Computed values

Q: What does LAK give for thiospinel NiCo2S4 (r2SCAN-relaxed structure)?
A: The mean Fermi velocity is 3.43 ×10⁵ m/s.